Formula	Space group	System	Functional	Remark	Result
BaZnGe	P63/mmc, no. 194	+2.4% biaxial strain in the (0001) plane, other dimensions held	HSEsol	-	theoretical electronic band gap 0.00 eV
TaCu	Cmcm, no. 63	on the lattice of TaIr	r2SCAN meta-GGA	-	DOS within ~0.2 eV of EF 1.101 states/eV per atom; avg. Fermi velocity vF 2.531 10⁵ m/s; direction-averaged Drude plasma frequency 3.647 eV; direction-averaged ρλ 11.67 10⁻¹⁶ Ω m²
Ni2GeSi	Pmn21	-	DFT-LDA	doubtful: it includes the strain energy of another functional's geometry	enthalpy of formation -0.47 eV per atom
Ti3AuZn2	P4mm, no. 99	-	r2SCAN meta-GGA	-	DOS within ~0.2 eV of EF 0.552 states/eV per atom; shear modulus (VRH average) 46.96 GPa; modulus of elasticity (Hill average) 126.0 GPa; second-order elastic constant C11 156.8 GPa; second-order elastic constant C12 120.4 GPa; second-order elastic constant C13 124.5 GPa